First-principles data

PET-OMat-S (machine-learned potential) gives Ru3Co [Imm2] a volume per atom of 13 Å³/atom.
PBE+D3(BJ) gives mercury replacing indium (Hg_In) in ordered In0.5Ga0.5Se [R3m, rhombohedral] (1-in-7 replacement) a length of lattice vector a of 3.913 Å, a unit cell dimension c of 23.88 Å, an average bond length at the dopant site (4 nearest neighbors) of 2.672 Å and a change in average atomic volume of -0.984 %.
PBE+D3 gives a (11-20) slab of Ga2AlP2Sb [P3m1, trigonal] (d_slab = 8.0 Å) a CBM depth below vacuum of 4.0 eV.
PW91 predicts that a (110) slab of body-centered cubic gold (d_slab = 9.2 Å) has a DOS near EF (about ±0.2 eV) of 0.305 states/eV per atom.
SevenNet-0+D3(BJ) (machine-learned potential) predicts that ordered Sb2S1.5Se1.5 [Pmn2_1, orthorhombic] has a Voigt–Reuss–Hill shear modulus of 9.45 GPa, a Young's modulus E in the Hill approximation of 25.20 GPa and a νH of 0.334.
SCAN predicts that ordered Ta0.75Nb0.25SiC2 [P3m1, trigonal] (remark: doubtful: it includes the strain energy of another functional's geometry) has a heat of formation of -0.1 eV atom⁻¹.
r2SCAN meta-GGA predicts that arsenic replacing sulfur (As_S) in silver sulfide bromide (Ag3SBr) [R3, rhombohedral] (1-in-7 replacement) has an energy of substitution of 1.6 eV.
DFT-LDA gives a (010) slab of WSiGe [Cmmm, orthorhombic] (d_slab = 8.0 Å) a surface formation energy of 2.1 J m-2.
DFT (PBE) gives a (11-20) slab of ordered Cd0.5Zn0.5Te [R3m, rhombohedral] (d_slab = 8.9 Å) an IP of 5.2 eV.
HSE06@PBE gives a (11-20) slab of KYS2 [R-3m, rhombohedral] (d_slab = 6.1 Å) an IP of 5.0 eV.
DFT-LDA gives the (11-20) surface of InGaP2 [P3m1] (6.0 Å film) a calculated Eg of 1.0 eV. When bulk Ga0.5In0.5P (alloy, F-43m) is measured, the band gap is 1.85 eV (direct).
DFT (PBE) predicts that a neutral germanium vacancy (V_Ge) (site 1 of 2) in ordered Hf0.5Zr0.5GeO4 [I-4, tetragonal] (24-site supercell, all Δμ = 0 relative to the elemental phases) has an energy of formation of 10.5 eV.
PET-OMat-S+D3(BJ) (machine-learned potential) gives ZrSn3Se8 [P-3m1, trigonal] (remark: without LO-TO splitting) a highest phonon wavenumber at q = 0 (without LO–TO splitting) of 244 1/cm.
PET-OMAD-S (machine-learned potential) gives a neutral selenium vacancy (V_Se) (next to 3 W) in NbWSe4 [P-6m2, hexagonal] (24-site supercell, all Δμ = 0 relative to the elemental phases) (remark: doubtful: it includes the strain energy of another functional's geometry) an energy of formation of 3.6 eV.
DFT-LDA predicts that a neutral tin vacancy (V_Sn) (next to 6 S) in ordered SnS1.5Te0.5 [P3m1, trigonal] (24-site supercell, all Δμ = 0 relative to the elemental phases) (remark: doubtful: the cell, or its vacuum, may be too small for this result) has an energy of formation of 3.2 eV.
DFT (PBEsol) gives a (100) slab of Pt3Pd2 [C2/m, monoclinic] (d_slab = 8.0 Å) a DOS near EF (about ±0.2 eV) of 1.726 states/eV per atom.
DFT (PBE) predicts that the (10-10) surface of TiPdGe [P-62m] (18.9 Å film) (remark: doubtful: it includes the strain energy of another functional's geometry) has a surface formation energy of 1.5 J m-2.
PW91 gives the (11-20) surface of Pb5S3SeTe [R3m] (8.6 Å film) a CBM depth below vacuum of 3.4 eV.
DFT (PBEsol) gives the (001) surface of rock-salt SnAs [Fm-3m] (8.6 Å film) a WF of 4.4 eV.
PBE0@PBE predicts that an ultrathin sheet of bismuth telluride (Bi2Te3) [R-3m, rhombohedral] (layer count 2) has a CBM depth below vacuum of 4.0 eV. As measured, Bi2Te3 (R-3m) has an electron affinity of 5.2 eV.
DFT (PBE) gives an ultrathin sheet of ordered Sn0.5Ge0.5CrTe3 (remark: doubtful) an IP of 4.9 eV.
revPBE gives a (10-11) slab of rhombohedral nickel subsulfide (d_slab = 12.0 Å) a DOS near EF (about ±0.2 eV) of 0.578 states/eV per atom.
DFT (PBE) predicts that ordered Sn0.5Ge0.5 [F-43m, cubic] has a length of lattice vector a of 6.205 Å, a density of 5.319 g/cc, an average distance from each atom to its closest neighbor of 2.687 Å and an average nearest-neighbor distance around Ge (CN = 4) of 2.687 Å.
DFT (PBE) gives the (001) surface of bcc Fe [Im-3m] (4.3 Å film) a DOS near EF (about ±0.2 eV) of 1.220 states/eV per atom, a DOS spin polarization near EF of -70.46 % and a highest spin moment of any atom of 2.959 Bohr magnetons.
GLLB-SC predicts that a (010) slab of Ga2AlPAs2 [Imm2, orthorhombic] (d_slab = 12.0 Å) has a calculated minimum vertical band gap of 2.335 eV.
r2SCAN+D3(BJ) gives an ultrathin sheet of monoclinic germanium arsenide (1-layer slab) a hole effective mass mh* harmonically averaged over directions of 0.386 mₑ.
DFT (PBEsol) gives Al5InP2As3Sb [P1] (remark: doubtful: it includes the strain energy of another functional's geometry) a heat of formation of -0.4 eV atom⁻¹.
SevenNet-l3i5 (machine-learned potential) gives the neutral nitrogen self-interstitial (N_i) in ordered Ge1.5Si1.5N4 [P-6, hexagonal] (28-site supercell, all Δμ = 0 relative to the elemental phases) an energy of formation of 3.9 eV.
DFT-LDA gives a sheet of SnGeSe2 [Pmc21] (1 layer) (remark: doubtful) a CBM depth below vacuum of 3.9 eV.
PBE+D3(BJ) predicts that ordered In0.5Ga0.5S [P6_3mc, hexagonal] has a length of lattice vector a of 3.727 Å, a unit cell dimension c of 15.85 Å, a density of 4.332 g/cc, an average distance from each atom to its closest neighbor of 2.445 Å and an average interlayer spacing of 7.923 Å.
MACE-MPA-0 (machine-learned potential) gives a (001) slab of CoPt [Pmma, orthorhombic] (d_slab = 9.1 Å) a surface formation energy of 1.8 J m-2.
r2SCAN meta-GGA predicts that a neutral oxygen vacancy (V_O) (site 1 of 4) in AgFeMo2O8 [P2, monoclinic] (periodic cell with 24 atoms) (remark: not the ground state) has a calculated largest energy gap near the Fermi level of 0.747 eV and a calculated HOMO-LUMO gap of 0.360 eV.